First-principles data

IrBiO4 (P-1), neutral Ir-on-Bi antisite, 36-atom cell, from the pure elements by DFT (LDA) (remark: doubtful: it includes the strain energy of another functional's geometry) => defect formation energy 3.0 eV
AsB3P2 (P3m1), V_P[0] center (site 1 of 2), 24-atom supercell, referenced to the pure elements by DFT-PBEsol (remark: doubtful: the cell, or its vacuum, may be too small for this result) => defect formation energy 5.0 eV
CdK2O4Pb (P2/m), V_Pb[0] center, 32-atom supercell, referenced to the pure elements by MS0 (remark: doubtful: it includes the strain energy of another functional's geometry) => defect formation energy 7.2 eV
YLuS3 (Cmcm), neutral Lu interstitial, 30-atom cell, from the pure elements by DFT (r2SCAN) => defect formation energy 2.3 eV
Ta2Ru3Co3 (P4mm), neutral Co vacancy (next to 6 Co, 2 Ru and 4 Ta), 32-atom cell, from the pure elements by DFT-PBEsol => defect formation energy 2.3 eV
Al2Cu2Pt (P3m1), V_Al[0] center (8-fold site), 30-atom supercell, referenced to the pure elements by r2SCAN+SOC (remark: doubtful: it includes the strain energy of another functional's geometry) => defect formation energy 2.1 eV
AsHSr (R3m), O_i[0] center, 48-atom supercell, referenced to the pure elements by hybrid DFT (HSE06) (remark: doubtful: it includes the strain energy of another functional's geometry) => defect formation energy -2.1 eV
Hf2TiSnS8 (P3m1), neutral Sn-on-Hf antisite (site 2 of 2), 36-atom cell, from the pure elements by r2SCAN+rVV10 => defect formation energy 4.4 eV
CaCoF5 (C2/c), V_F[0] center (site 3 of 3), 28-atom supercell, referenced to the pure elements by hybrid DFT (HSE06) (remark: not the ground state; doubtful: it includes the strain energy of another functional's geometry) => defect formation energy 2.8 eV
Ca2Ga4PtZn3 (P-4m2), Pt_Ga[0] center (site 2 of 3), 30-atom supercell, referenced to the pure elements by BLYP (remark: doubtful: it includes the strain energy of another functional's geometry) => defect formation energy -1.4 eV
CGeSi8 (Imm2), Ge_i[0] center, 50-atom supercell, referenced to the pure elements by DFT-PBEsol (remark: doubtful: a reported test of magnetic order or of stability may not show what is said of it) => defect formation energy -1.1 eV
BaAu3Ga2 (P6/mmm), neutral H interstitial, 36-atom cell, from the pure elements by OFR2 (remark: doubtful: it includes the strain energy of another functional's geometry) => defect formation energy 0.2 eV
AlLi2Se4Tl (I-4), V_Li[0] center (site 1 of 2), 32-atom supercell, referenced to the pure elements by DFT (r2SCAN) => defect formation energy 3.7 eV
HfO8SiSn2 (Immm), Li_i[0] center, 24-atom supercell, referenced to the pure elements by SevenNet-0 (machine-learned potential) => defect formation energy 2.6 eV
CuGeIrS4 (Imma), V_Ge[0] center, 28-atom supercell, referenced to the pure elements by DFT (r2SCAN) => defect formation energy 3.5 eV
Hf4SSe9Ta (P1), V_Hf[0] center (site 2 of 4), 30-atom supercell, referenced to the pure elements by r2SCAN+D3(BJ) (remark: doubtful: the cell, or its vacuum, may be too small for this result) => defect formation energy 5.9 eV
Ba2BiCaO6 (R-3), V_Ba[0] center, 30-atom supercell, referenced to the pure elements by TPSS (remark: doubtful: it includes the strain energy of another functional's geometry) => defect formation energy 9.6 eV
SrRuCuO5 (C2/c), neutral Ru-on-Cu antisite, 32-atom cell, from the pure elements by optPBE-vdW (remark: doubtful: it includes the strain energy of another functional's geometry) => defect formation energy -1.2 eV
Ru3Ta (P63/mmc), V_Ru[0] center, supercell size: 24 atoms, chemical potential limit: Ru-rich by PET-OMat-S (machine-learned potential) => defect formation energy 1.9 eV
GeSi5Ti2V8 (P1), H_i[0] center, 32-atom supercell, referenced to the pure elements by r2SCAN+SOC (remark: doubtful: it includes the strain energy of another functional's geometry) => defect formation energy -0.3 eV
Ag3Ca4Ge (R-3m), B_i[0] center, 32-atom supercell, referenced to the pure elements by DFT-PBEsol => defect formation energy 1.9 eV
CrN5Ti2Zr2 (R3m), V_Ti[0] center (site 1 of 2), 40-atom supercell, referenced to the pure elements by DFT (r2SCAN) => defect formation energy 3.5 eV
CuPd5Se8 (I-4m2), Cu_Pd[0] center (6-fold site), 28-atom supercell, referenced to the pure elements by PET-OMAD-S (machine-learned potential) => defect formation energy 0.7 eV
CrMoV2 (P4/mmm), v_Cr[0] center, 32-atom supercell, referenced to the pure elements by r2SCAN+rVV10 => defect formation energy 3.1 eV